Simulation summary

* BaPdSn2 [Cmcm]: r²SCAN magnitude of the Pd quadrupole coupling constant 41.5 MHz, highest-frequency Pd NQR line 11.7 MHz
* Al3Cu3Ni2 [P-62m]: r²SCAN magnitude of the Cu quadrupole coupling constant 14.9 MHz, highest-frequency Cu NQR line 7.45 MHz, EFG tensor eigenvalue V_zz for Al 2.32 ×10²¹ V/m², quadrupole asymmetry parameter for aluminum 0.61, magnitude of the Al quadrupole coupling constant 8.21 MHz, highest-frequency Al NQR line 2.32 MHz
* Ge2La3PdSn3 [P-62m]: r²SCAN magnitude of the Pd quadrupole coupling constant 40.1 MHz, highest-frequency Pd NQR line 12.0 MHz, EFG tensor eigenvalue V_zz for Sn -12.6 ×10²¹ V/m², quadrupole asymmetry parameter for tin 0.73, EFG tensor eigenvalue V_zz for Ge -15.0 ×10²¹ V/m², quadrupole asymmetry parameter for germanium 0.00
* CeCsI8Rb2 [P2/m]: r2SCAN+rVV10 magnitude of the Rb quadrupole coupling constant 6.20 MHz, highest-frequency Rb NQR line 3.26 MHz
* CEu2I3LiN2 [Fd-3m]: r²SCAN magnitude of the Eu quadrupole coupling constant 139 MHz, highest-frequency Eu NQR line 41.8 MHz, EFG tensor eigenvalue V_zz for C -4.07 ×10²¹ V/m², quadrupole asymmetry parameter for carbon 0.00, EFG tensor eigenvalue V_zz for N 1.50 ×10²¹ V/m², quadrupole asymmetry parameter for nitrogen 0.00
* C16H22Cl2N2O6PdS2 [P-1]: r2SCAN+rVV10 magnitude of the S quadrupole coupling constant 34.9 MHz, highest-frequency S NQR line 17.9 MHz, EFG tensor eigenvalue V_zz for Cl 18.7 ×10²¹ V/m², quadrupole asymmetry parameter for chlorine 0.12, magnitude of the Cl quadrupole coupling constant 37.0 MHz, highest-frequency Cl NQR line 18.5 MHz
* CoNi9Ge2 [P4/mmm]: r²SCAN magnitude of the Ge quadrupole coupling constant 2.20 MHz, highest-frequency Ge NQR line 0.367 MHz
* AlNdO3 [R-3c]: r²SCAN magnitude of the O quadrupole coupling constant 1.28 MHz, highest-frequency O NQR line 0.366 MHz
* O6OsScSr2 double perovskite: r²SCAN magnitude of the Sc quadrupole coupling constant 1.53 MHz, highest-frequency Sc NQR line 0.321 MHz
* H2IRbSe [Pmma]: r2SCAN+rVV10 magnitude of the H quadrupole coupling constant 0.102 MHz, highest-frequency H NQR line 0.080 MHz, EFG tensor eigenvalue V_zz for Se -45.4 ×10²¹ V/m², quadrupole asymmetry parameter for selenium 0.54, EFG tensor eigenvalue V_zz for I -4.31 ×10²¹ V/m², quadrupole asymmetry parameter for iodine 0.59
* C14H20CuN4O12Zn [P-1]: r2SCAN+rVV10 magnitude of the Zn quadrupole coupling constant 10.4 MHz, highest-frequency Zn NQR line 2.91 MHz
* NaGaSeS [Cc]: r2SCAN+rVV10 magnitude of the S quadrupole coupling constant 15.7 MHz, highest-frequency S NQR line 9.06 MHz
* C6H16ClN [P31c]: r2SCAN+rVV10 magnitude of the Cl quadrupole coupling constant 3.59 MHz, highest-frequency Cl NQR line 1.80 MHz
* Cr2GaNaO8 [C2/m]: r²SCAN magnitude of the Ga quadrupole coupling constant 4.21 MHz, highest-frequency Ga NQR line 2.12 MHz, EFG tensor eigenvalue V_zz for Cr 1.41 ×10²¹ V/m², quadrupole asymmetry parameter for chromium 0.20, magnitude of the Cr quadrupole coupling constant 5.11 MHz, highest-frequency Cr NQR line 2.57 MHz
* Al2Cu2Zr [I4/mmm]: r²SCAN magnitude of the Cu quadrupole coupling constant 2.33 MHz, highest-frequency Cu NQR line 1.16 MHz, EFG tensor eigenvalue V_zz for Al -0.81 ×10²¹ V/m², quadrupole asymmetry parameter for aluminum 0.00, magnitude of the Al quadrupole coupling constant 2.86 MHz, highest-frequency Al NQR line 0.858 MHz
* Nb2O6Sr [P63/mcm]: r²SCAN magnitude of the Nb quadrupole coupling constant 2.83 MHz, highest-frequency Nb NQR line 0.471 MHz, EFG tensor eigenvalue V_zz for O 1.01 ×10²¹ V/m², quadrupole asymmetry parameter for oxygen 0.75, magnitude of the O quadrupole coupling constant 0.628 MHz, highest-frequency O NQR line 0.173 MHz